Simulation summary

formula; symmetry; case; method; remark; result
the reaction Ir(cyclo[C(CHCH3)CHCHCHCH])(chd)* → Ir(chd)* + cyclo[C(CHCH3)CHCHCHCH]* on Ir(211); -; chd: 1,3-cyclohexadiene; rev-vdW-DF2; "this method missed its lab check; an earlier saddle may be higher; no saddle, and the path may rise further"; forward barrier on the proposed reaction coordinate, measured from the adsorbed reactant 0.17 eV
Si(111) with a full layer of F, one on each top Si atom; -; etch step (*Si)3Si• + CH3Cl(g) → (*Si)3SiCl + CH3(g) (the dangling bond taking Cl from CH3Cl), surface area of 1.15 nm² per cell; transition-state theory on HSE06-D3(BJ)//r2SCAN+rVV10; "this method missed its lab check on barriers; semilocal DFT tends to lower or remove radicals' barriers"; "log10 of the gas-surface reaction rate per open site in s⁻¹ at 1 Torr and 25 °C, gas phase as the initial state 1.9; log10 of the gas-surface reaction rate per open site in s⁻¹ at 1 Torr and 250 °C, gas phase as the initial state 2.5; log10 of the gas-surface reaction rate per open site in s⁻¹ at 1 Torr and 600 °C, gas phase as the initial state 3.0; log10 of the kinetic constant in s⁻¹ for the adsorbed molecule passing over the barrier at 25 °C 6.6; log10 of the kinetic constant in s⁻¹ for the adsorbed molecule passing over the barrier at 250 °C 9.1; log10 of the kinetic constant in s⁻¹ for the adsorbed molecule passing over the barrier at 600 °C 10.6"
low-density amorphous structure of InGaZnO4 at 5.53 grams per cubic centimetre; -; Ga atom (bonded to 5 O at 1.85 to 2.14 Å), pristine, quenched model 3; r2SCAN; "such values missed their lab check; a learned potential made the glass"; "⁷¹Ga NMR quadrupolar coupling parameter C_Q 10.5 MHz; EFG asymmetry parameter η 0.73"
the gas-phase dissociative ionization e⁻ + GaH2(NMe3) → GaH2⁺ + NMe3 + 2 e⁻; -; -; B2GP-PLYP-D3(BJ)//ωB97X-D3(BJ); not checked against measurements; thermochemical onset at 0 K 7.93 eV
reaction Co(tmeda)* → Co(CH3N(CH2)CH2CH2N(CH3)CH3)* + H* on Co/Si-terminated CoSi(100); -; tmeda: tetramethylethylenediamine; rev-vdW-DF2; -; "carbon-hydrogen distance in the activated complex (bond being broken) 1.55 Å; magnitude of the TS imaginary frequency with the slab atoms held fixed 740 1/cm; q_ads(TS), net Bader charge -0.14 e; zero-point energy correction to the forward activation energy -0.14 eV"
gas-phase abstraction Ni(acac)2 + Cl → Ni(CH3C(O)CHC(CH2)O)(acac) + HCl; -; acac: acetylacetonate; PW6B95-D3(BJ)//ωB97X-D3(BJ); "the same calculation in ωB97M-V missed its lab check on transition metals' reaction enthalpies; a ground state's spin is unsure"; H(products) − H(reactants) at 298 K -42.7 kJ/mol
single Mo adatom on W(110) with Bi in a quarter of its top layer; -; -; r2SCAN+rVV10; "this method missed its lab check on metal adatoms; the adatom is metastable, as it's lower once it enters or rearranges the surface; the added element's arrangement is assumed"; Ead, free-atom reference (negative for exothermic adsorption) -4.017 eV
SiO2(101) surface in the α-cristobalite phase with a silanol number of 4.9 OH/nm² (single silanols); -; etch step (*O)3Si(CH3) + HF(g) + H2O(g) → (*O)2SiF(CH3) + *OH + H2O(g) (HF breaking the Si-O back bond, with H2O as the proton's relay), simulation cell of 1.63 nm²; r2SCAN+rVV10; this method missed its lab check on barriers; "energy barrier from the adsorbed reactants to the transition state 1.61 eV; ΔE‡ measured from the separated reactants 0.19 eV; backward barrier from a reaction intermediate 0.11 eV"
product complex for CH3CH2OH + Si(O)(OSiH3)3 → CH2CH2OH + Si(OH)(OSiH3)3 in the gas phase; -; "doublet; second reactant: a molecular model of a non-bridging oxygen, which is an Si-O radical; surface modeled: silica"; ωB97X-D3(BJ); -; "C-H bond length (bond that breaks during the reaction) 3.50 Å; MBO of the C–H bond that breaks in the reaction 0.00; separation of the oxygen and hydrogen atoms between which the reaction forms a bond 0.98 Å; O–H Mayer BO (bond made in the reaction) 0.90"
dissociation of adsorbed cyclo[C(CH2CH3)CH2CH2CH2CH] into cyclo[C(CH2CH3)CH2CH2CHCH]* and H* on Ru(10-15); -; -; harmonic transition-state theory on RPBE//rev-vdW-DF2; -; "log₁₀ of the forward rate constant kf (s⁻¹) at 200 °C 11.9; log₁₀ of the forward rate constant kf (s⁻¹) at 300 °C 12.1; log₁₀ of the forward rate constant kf (s⁻¹) at 400 °C 12.4; base-10 logarithm of the per-site reverse rate constant in s⁻¹ at 300 °C and unit coverages 7.2; log10 of the reaction probability per gas-surface collision at 300 °C -1.6"
[Zn(NH2OH)(H2O)5]²⁺ in aqueous solution; -; "octahedral, singlet, ligand bound by 1 amine N, protonated at O on N; ligand, in any protonation state: hydroxylamine"; B3LYP-D4/C-PCM with 12 explicit outer waters; -; "avg. d(Zn–N_amine) 2.147 Å; average Zn–OH₂ bond length 2.161 Å; number of H-bonds donated by the solute to the outer waters 11; hydrogen-bond number NHB (donor: outer waters, acceptor: solute) 6"
gaseous Co(MeCp)2; -; name: bis(methylcyclopentadienyl)cobalt; ωB97M-V//ωB97X-D3(BJ); -; GS spin multiplicity 2
substitutional fluorine impurity (F_O) in an amorphous oxide of In and Ga in the atomic ratio 1:1; -; O site, d(Ga–O) = 1.85, 1.88, 2.04 Å in the defect-free cell; HSE06; "a learned potential made the glass; not checked against measurements; one site in one model; includes a lasting rearrangement of the glass"; "ΔE_rxn of O vacancy filling (½F2 reference, charge 0 → +1, EF = EC, negative when favored) -4.72 eV; ΔE_rxn of O vacancy filling (½F2 reference, charge +2 → +1, EF = EC, negative when favored) -4.49 eV"
sinoite (Si2N2O); -; N monovacancy adjacent to F replacing O, charge +1, spin 1/2, about C1 symmetry, nucleus: O with 2 Si at 1.60 to 1.64 Å, 3.82 Å from the atom with the most spin; HSE06; this charge is never the stable one; "¹⁷O isotropic hyperfine coupling constant -51.2 MHz; electron–nuclear dipolar coupling constant T for ¹⁷O (A∥ = A_iso + 2T) -5.53 MHz; CQ(¹⁷O) -5.14 MHz; EFG asymmetry parameter η 0.23; Voronoi spin population of the atom 0.039 electrons; site-projected net spin of s character (PAW sphere) 0.006 electrons"
interstitial B atom beneath the Ta(110) surface; -; 1.6 boron atoms per nm², in the most stable of the sites lying up to 2.15 Å under the surface; rev-vdW-DF2; -; "vibrational wavenumber of B in the frozen host (lowest of its three modes) 575 1/cm; middle of the three vibrational frequencies of B (host atoms fixed) 578 1/cm; highest of three vibrational eigenfrequencies with only the B atom free to move 789 1/cm"
the reaction cyclo[CH(O)CH2CHCHCHCH]* → cyclo[CCH2CH(O)CHCHCH]* + H* on Mo(110); -; -; r2SCAN+rVV10//rev-vdW-DF2; not checked against measurements; reaction energy relative to isolated adsorbed species, without coadsorbate interactions -0.43 eV
an isolated pair of neutral I and Os atoms; -; lowest electronic state found, classical scattering by the repulsive part of the potential, by centre-of-mass energy; scalar-relativistic ωB97M-V; not checked against measurements; "elastic momentum-transfer cross section Qm at 100 eV 5.79 Å²; elastic momentum-transfer cross section Qm at 300 eV 3.80 Å²; elastic momentum-transfer cross section Qm at 1000 eV 2.19 Å²; elastic momentum-transfer cross section Qm at 3000 eV 1.23 Å²"
gas-phase dissociation GaH2(OMe) → GaH2 + OCH3; -; -; PBE0-D3(BJ)//ωB97X-D3(BJ); not checked against measurements; bond dissociation energy D_0 3.80 eV
the reaction CF2C(O)CC(CF3)O* → CF3C(O)CC(CF)O* + F* on Al-terminated θ-CuAl2(001); -; -; rev-vdW-DF2; "not checked against measurements; the surface itself rearranges"; reaction energy relative to isolated adsorbed species, without coadsorbate interactions -1.71 eV
GdScO3 crystallized in a perovskite lattice; -; biaxially strained (001) film, ε = 0%, Pnma structure; r2SCAN+rVV10; "not checked against measurements; functionals give different space groups"; "average bond length at the Gd sites 2.358 Å; shortest nearest-neighbour bond length at Gd sites 2.245 Å; effective coordination number of Gd 6; largest Gd displacement magnitude u_max from ideal positions 0.37 Å; average bond length at the Sc sites 2.094 Å; shortest nearest-neighbour bond length at Sc sites 2.077 Å"
4H-SiC; -; interstitial C adjacent to B replacing Si, 4H polytype, charge 0, Cs symmetry, local vibrational mode: the highest of 5, shared by the defect's B and C; r2SCAN; -; "fraction of the mode's kinetic energy localized on the defect's C atom 0.52; fraction of the mode's kinetic energy localized on the defect's B atom 0.47; vibration angle of the defect's C atom with respect to the c-axis 53 °"
an O vacancy in a stack of monoclinic HfO2(001) between TaC(001) electrodes; -; 4.6 Å from the electrode's outer plane at interface 1, in the monoclinic HfO2, at a site bonded to 3 Hf, 7.5×10¹³ per cm²; LAK; one site in one model; "charge state at the electrode Fermi level 0.00 e; change in the electrode's Bader electron count caused by the defect 0.10"
isolated neutral O–La diatomic system; -; lowest-energy electronic solution found, vs. two non-interacting atoms; scalar-relativistic r2SCAN; "not checked against measurements; r2SCAN's free La atom has a configuration that isn't the lowest in CCSD(T)"; "potential energy of interaction with the atoms 0.8 Å apart 181.5 eV; potential energy of interaction with the atoms 0.9 Å apart 105.0 eV; potential energy of interaction with the atoms 1 Å apart 57.84 eV; potential energy of interaction with the atoms 1.1 Å apart 29.71 eV; potential energy of interaction with the atoms 1.2 Å apart 13.16 eV; potential energy of interaction with the atoms 1.3 Å apart 3.475 eV"
aqueous-phase scission of the gallium–arsenic bond in Ga(OH)2(H2O)-AsH2 (a molecular model for GaAs) by H3PO4; -; 1 further explicit water, etchant at 1 mol/L, a path on which the metal first binds the new group; ωB97M-V/SMD//B3LYP-D4; "this method missed its lab check; includes the metal's uptake of water; the metal may hold too few waters"; "electronic energy of transition state 1 (gallium–oxygen bond formation) referenced to the infinitely separated reactants -60.6 kJ/mol; first-intermediate electronic energy (after the metal binds a new group other than water, before bond cleavage) referenced to the reactants at infinite separation -114.1 kJ/mol; electronic energy of TS2 (2 H transfers) relative to the separated reactants -26.1 kJ/mol; electronic energy change from separated reactants to the second intermediate, in which the metal has gained a ligand other than water and the bond is still intact -68.2 kJ/mol; electronic energy of TS3 (Ga-As bond cleavage) relative to the separated reactants -78.7 kJ/mol; electronic energy of the post-reactive complex measured from the reactants at infinite separation -85.5 kJ/mol"
zinc-blende InSb; F-43m, cubic; Mo interstitial; r2SCAN+rVV10; "the spin is unsure; a lower state may be missing"; "N_unpaired (q = +2) 4; N_unpaired (q = +1) 5; Mo local moment for q = +2 (PAW sphere) 3.08 μB; Mo local moment for q = +1 (PAW sphere) 3.41 μB"
65-degree asymmetric boundary where the (-1 1 -8) face of one C11b MoSi2 grain meets the (7 1 2) face of another; -; -; PBEsol; not checked against measurements; specific grain boundary energy 2.31 J/m^2
isolated neutral Ag–Ba diatomic system; -; lowest-energy state found, separate α and β spatial orbitals; scalar-relativistic r2SCAN; -; "number of excess majority-spin electrons at a distance of 0.9 Å 1; number of excess majority-spin electrons at a distance of 1 Å 1; number of excess majority-spin electrons at a distance of 1.1 Å 1; number of excess majority-spin electrons at a distance of 1.2 Å 1; number of excess majority-spin electrons at a distance of 1.3 Å 1; number of excess majority-spin electrons at a distance of 1.4 Å 1"
amorphous In-Ga mixed oxide with a molar In-to-Ga ratio of 2:1; -; "O atom (bonded to 3 In; 2.68 Å from the defect) at an O vacancy holding one H (charge +1; as H on metal; the missing O was bonded to 3 In and 1 Ga; nearest metals In at 2.1 Å, Ga at 2.1 Å, In at 2.4 Å, In at 2.6 Å and In at 3.3 Å)"; HSE06 on r2SCAN geometries; "such values missed their lab check; a learned potential made the glass"; ¹⁷O quadrupolar coupling constant C_Q 4.88 MHz
hydroxylated m-HfO2(-111) with terminal and bridging OH coverages of 2.3 and 2.3 nm⁻²; -; "C atom (in C6H17HfN2; bonded to 2 H, N and C; one of 2 alike) of the adsorbed product of the step O-Hf(NEtMe)3* → O-HfH(NEtMe)2* + MeN=CHMe (earlier: Hf(NEtMe)4 binds at O-H and loses NEtMe as HNEtMe), adsorbed at an areal density of 0.76/nm²"; HSE06 ΔSCF on r2SCAN+rVV10 geometries; "not checked against measurements; the product may have lower forms"; C 1s chemical shift referenced to the carbon atom bonded to 2 H, N and C in the free tetrakis(ethylmethylamido)hafnium molecule -0.17 eV
HfN; Fm-3m; randomly placed S atoms on N sites, 2.9 per 100 lattice sites, or 6% of the N sites; PBEsol; -; "density 13.8 g/cm^3; volume change relative to the perfect crystal with the same number of lattice sites (uncertainty at least 0.5 percentage points) 2.6 %"
the gas-phase dissociative ionization e⁻ + AlCl(NH3) → AlCl⁺ + NH3 + 2 e⁻; -; -; CCSD(T)//ωB97X-D3(BJ); not checked against measurements; thermochemical onset at 0 K 9.68 eV
amorphous Ga-Zn oxide (Ga:Zn = 1:1); -; "O atom (neighbours Ga at 1.83 Å (which has 2 O), Ga at 1.86 Å (4 O), Ga at 1.93 Å (5 O); 2.95 Å from the defect) at an O vacancy holding one H (charge 0; as H on metal; the missing O was bonded to 2 Ga and 1 Zn; nearest metals Ga at 1.6 Å, Ga at 1.9 Å, Zn at 2.5 Å, Zn at 3.0 Å and Zn at 3.3 Å)"; LAK on r2SCAN geometries; "a learned potential made the glass; this form is never the stable one in HSE06"; "spin-up minus spin-down s-electron count in the atomic PAW sphere 0.005 electrons; α minus β p-electron population in the atom's PAW sphere 0.065 electrons"